With GFN1-xTB (tight binding), we obtain for WMoS2Se2 (P3m1) (at 2 GPa) an electron effective mass of 1.10 m_0.

With GFN1-xTB (tight binding), we obtain for MoSSe (Cm) ((100) in-plane biaxial strain of -3.6%, no out-of-plane cell relaxation) (remark: doubtful) an electron effective mass of 0.75 m_0.